RuIn2 (space group P4/mmm), (211) surface; r2SCAN; workfunction 4.37 eV
BaTi2As2O (space group P4/mmm); r2SCAN; total magnetic moment per atom 0.00 μB/atom
orthorhombic ZrPdAl₂ (space group Cmcm, No. 63); r2SCAN; mass density 6.13 g/cm³; energy relative to the most stable decomposition products 35 meV/atom; cohesive energy 5.01 eV/atom; density of states at the Fermi energy 0.36 per eV per atom
U3Ni2Si7 (space group Pm); r2SCAN; total magnetic moment per atom 0.00 μB/atom
orthorhombic lanthanum gallate; r2SCAN; mass density 7.21 g/cm³; energy relative to the most stable decomposition products -16 meV/atom; cohesive energy 6.02 eV/atom; vs observed: density 7.208 g/cm³ (perovskite, from unit-cell volume)
triclinic Cu₇Mn₁₁O₂₄ (space group P1, No. 1); r2SCAN+U; shear modulus G 55 GPa; Young's modulus E 149 GPa
cubic VMo₃ (space group Fm3̄m, No. 225); PBEsol; total magnetic moment per atom 0.00 μB/atom
rhombohedral CaZr₄Se₈ (space group R3̄m, No. 166); r2SCAN; heat of formation -1.70 eV/atom
rhombohedral VMoO₂ (space group R3̄m, No. 166); r2SCAN; heat of formation -1.51 eV/atom
hexagonal LaCo₃Ga₂ (space group P6/mmm, No. 191); r2SCAN; largest site-resolved magnetic moment 1.81 μB; μ_0M_s 0.00 T; magnitude of the spin polarisation of the Fermi-level density of states 0.00 %; energy of the lowest non-ferromagnetic order relative to the ferromagnetic state -13 meV per magnetic atom
orthorhombic La₃IrSn (space group Pnma, No. 62), (0 0 1)-oriented surface; r2SCAN; workfunction 2.42 eV
orthorhombic HgZn₂Se₂S (space group Cmc2₁, No. 36); HSE06 with spin-orbit coupling where it matters, at 300 K; HSE06 hole DOS mass 0.70 m_e